CoNi3B2 [Fmm2] | WC | total magnetic moment per atom: 0.1 μB/atom
In2TeS [Ima2] | DFT-PBE (remark: doubtful: it includes the strain energy of another functional's geometry) | heat of formation: -0.3 eV per atom
ruthenium boride RuB2 [Pmmn], uniaxial strain ∥ [100]: -2.4%, transverse dimensions constant | DFT-PBEsol | minimum optical phonon frequency ω_min at the Γ point (imaginary modes negative): 145.1 cm^-1
wurtzite InP [P63mc] | DFT-PBE | transverse sound velocity vt of the polycrystalline aggregate: 2.598 km s⁻¹ | Debye temperature ΘD from the average sound velocity: 289.3 K; vs experiment: InP (F-43m): Debye temperature = 422 K (300 K, calorimetric); InP (zincblende, F-43m): transverse speed of sound = 3.103 km/s (300 K, one of two shear modes)
ZrN [P63/mmc], +3% biaxial strain in the (0001) plane, other dimensions held | DFT-PBEsol | mean nearest-neighbour (NN) spacing: 2.322 Å | shortest Zr–neighbor distance in the first coordination shell: 2.322 Å | longest center-to-vertex distance in the Zr coordination polyhedron: 2.322 Å
chromium iron cobalt nitride CrFeCo2N4 [Cm], biaxial ε∥ = -1.5%, (001) plane | DFT (r2SCAN) | unit-cell parameter a: 9.778 Å | b-axis length: 2.957 Å | lattice parameter c: 5.297 Å | density: 6.188 g/cc | mean nearest-neighbour (NN) spacing: 1.796 Å | shortest N–neighbor distance in the first coordination shell: 1.754 Å
indium gallium sulfide InGa3S4 [P3m1] | rVV10 | theoretical Eg^dir: 0.788 eV
tungsten titanium molybdenum sulfide WTiMo2S8 [P-6m2] | GFN1-xTB (tight binding) (remark: doubtful: it relaxed to a cell whose proportions differ from the given one's by over 8%; without LO-TO splitting) | maximum zone-center phonon frequency (no LO-TO splitting): 439 cm^-1